First-principles data

| compound | system | theory | remark | result |
|---|---|---|---|---|
| interstitial F at the coincidence interface of tetragonal MoSi$_2$(110) with Ru(0001) | areal solute density 1/1.24 nm⁻², commensurate 7:19 surface cells, θ = 4.2°, ε(Ru) = 1.6%, 1.3% | DFT (PBEsol) | not checked against measurements; an idealized interface, with no sites tried inside the Ru | segregation energy from an interstitial site in bulk MoSi2 (negative if bound) (most stable site) -2.25 eV |
| interstitial N at the coincidence interface of tetragonal MoSi2(110) with β-Si3N4(0001) | most stable interstitial site, one solute atom per 0.53 nm², matched at 3:1 surface cells, rotated by 29.9°, Si3N4 strained by 3.1% and 2.8% | r2SCAN meta-GGA | not checked against measurements; an idealized interface, with no sites tried inside the Si3N4 | segregation energy from an interstitial site in bulk MoSi2 (negative if bound) -4.54 eV |